Calculated properties

compound & symmetry & case & method & remark & result \\
\hline
Y3Sc2GaN6 & P3m1 & +1.6% biaxial strain in the (11-20) plane, other dimensions held & MACE-MPA-0 (machine-learned potential) & - & strain energy E$_s$ 8.122 meV/atom; average in-plane stress (σ$_{xx}$ + σ$_{yy}$)/2 (tensile > 0) 5.159 GPa \\
GaAs & - & (001)-plane biaxial strain: -1% & LDA & - & strain energy E$_s$ 1.761 meV/atom; average in-plane stress (σ$_{xx}$ + σ$_{yy}$)/2 (tensile > 0) -1.277 GPa \\
Ti$_5$CN$_4$ & C2/m & (001)-plane biaxial strain: -1% & GFN1-xTB (tight binding) & - & strain energy E$_s$ 2.164 meV/atom; average in-plane stress (σ$_{xx}$ + σ$_{yy}$)/2 (tensile > 0) -4.206 GPa \\
Sb4SeTe5 & P1 & +2% biaxial strain in the (100) plane & PBE+D3(BJ) & doubtful: it relaxed to a cell whose proportions differ from the given one's by over 8% & strain energy E$_s$ 5.233 meV/atom; average in-plane stress (σ$_{xx}$ + σ$_{yy}$)/2 (tensile > 0) 1.324 GPa \\
B$_3$Al$_2$Sb$_5$ & I$\bar{4}$m2 & (001)-plane biaxial strain: +1% & CHGNet 0.3.0 (machine-learned potential) & doubtful: it relaxed to a cell whose proportions differ from the given one's by over 8% & strain energy E$_s$ 0.574 meV/atom; average in-plane stress (σ$_{xx}$ + σ$_{yy}$)/2 (tensile > 0) 0.365 GPa \\
WMo$_2$Si$_6$ & C222 & uniaxial [100] strain of +2%, laterally clamped & PET-MAD-S 1.6 (machine-learned potential) & - & strain energy E$_s$ 6.098 meV/atom; uniaxial stress (tension positive) 7.147 GPa \\
PtNi$_5$ & Cmmm & uniaxially strained by -2% along [001] & MACE-MPA-0 (machine-learned potential) & - & strain energy E$_s$ 2.303 meV/atom; uniaxial stress (tension positive) -3.058 GPa \\
Co$_2$NiSi$_6$ & I4/mmm & uniaxially strained by +1% along [110] & PET-OMAD-S (machine-learned potential) & - & strain energy E$_s$ 0.696 meV/atom; uniaxial stress (tension positive) 1.709 GPa \\
BaSrHf2O6 & P4/mmm & -2.4% uniaxial strain along [001] & PET-OMAD-S (machine-learned potential) & - & strain energy E$_s$ 8.561 meV/atom; uniaxial stress (tension positive) -8.437 GPa \\
Al$_2$TaNbO$_8$ & Cm & (010)-plane biaxial strain: -1% & MACE-MPA-0 (machine-learned potential) & - & strain energy E$_s$ 2.474 meV/atom; average in-plane stress (σ$_{xx}$ + σ$_{yy}$)/2 (tensile > 0) -3.298 GPa \\
Ti$_2$NbMo$_3$ & Cmmm & (001)-plane biaxial strain: -1.2% & MACE-MPA-0 (machine-learned potential) & - & strain energy E$_s$ 4.197 meV/atom; average in-plane stress (σ$_{xx}$ + σ$_{yy}$)/2 (tensile > 0) -3.474 GPa \\
Cd$_6$Se$_5$Te & Cm & under biaxial strain of +1.6% in the (100) plane, other dimensions fixed & LDA & doubtful & strain energy E$_s$ 4.773 meV/atom \\